DFT results

| Compound | Space group | System | lab value | Theory | Result |
|---|---|---|---|---|---|
| Nb4MoGaAl2 | I4/mcm | - | - | DFT (r2SCAN) | r2SCAN London penetration depth λL in the clean limit, including any SOC correction 72 nm; intrinsic coherence length ξ0 (r²SCAN, SOC-corrected where applicable) 604 nm; λ × mean-squared phonon energy from r2SCAN (SOC correction included, if any) 170 meV²; logarithmic moment ω_log of the Eliashberg spectral function at the r2SCAN level, after any spin-orbit correction 16.5 meV |
| ErPdHg | P-62m | (20-21) facet | - | DFT (r2SCAN) | surface energy γ 1.12 J/m² |
| K4Sr3Bi(CO3)4SeF3 | Pmm2 | - | - | HSE06 with spin-orbit coupling | HSE06 band-gap energy (SOC included) 1.10 eV; HSE06 spin splitting at the valence band maximum 331 meV; HSE06 linear spin-splitting constant α_VBM 2.92 eV Å; Rashba-like share of the spin pattern at the top of the valence band (HSE06 hybrid functional) 51 %; HSE06 share of the spin texture along one axis near the VBM 100 %; overall uniaxial spin fraction at the valence band maximum in HSE06 100 % |
| marcasite-type RuTe2 | - | temperature: 300 | - | DFT (r2SCAN) | lattice thermal conductivity along [001] at 300 K obtained by solving the BTE with r2SCAN force constants 26.45 W/(m·K) |
| calcite LuBO3 | R-3c | - | LuBO3 (phase not stated): density = 6.9 g/cm³ | DFT (r2SCAN) | crystallographic density Dx 6.89 g cm⁻³; energy relative to competing phases 13 meV/atom; E_coh 7.13 eV per atom |
| Sc3S4 | Cmmm | - | - | DFT-PBEsol | G 55 GPa; Young's modulus E 134 GPa |
| BeAlF5 | C2/c | temperature: 300, grain: 20 | - | DFT (r2SCAN) | r2SCAN Boltzmann-transport lattice thermal conductivity κl along the best-conducting direction at 300 K 11.53 W/(m·K); lattice contribution to the thermal conductivity at 300 K (directional average, single isotope per element, r2SCAN + BTE) 8.32 W/(m·K); four-phonon contribution to the total scattering rate of heat-carrying phonons at 300 K (BTE, r2SCAN) 11.4 %; phonon MFP at 50% of cumulative κL at 300 K from the Boltzmann transport equation with r2SCAN 10.1 nm; κL along a at 300 K (BTE, r2SCAN) 10.89 W/(m·K); κL along b at 300 K (r2SCAN, phonon BTE) 4.58 W/(m·K) |
| CaLaAg2O4 | P4/mmm | - | - | DFT (r2SCAN) | reflectance difference between polarizations at 633 nm 10 points; a* minus b* in the CIE L*a*b* colour space 23 |